SevenNet-l3i5 (machine-learned potential) run on TaAlCu₄ (F4̄3m) finished: B0 = 147 GPa
SevenNet-0 (machine-learned potential) run on spinel Fe₂PbO₄ (remark: not the ground state; without LO-TO splitting) finished: highest phonon wavenumber at q = 0 (without LO–TO splitting) = 530 1/cm